Calculated properties

formula & symmetry & method & magnetic moment [μB per atom] & expt. \\
\hline
intermetallic Mg$_{3}$Pd & Pnma & PBE & 0.00 & - \\
Eu$_{2}$SiO$_{4}$ & C2/m & PBE & 2.00 & Eu2SiO4 (orthorhombic, Pnma): saturation moment per atom 1.71 μB (powder, 0 K) \\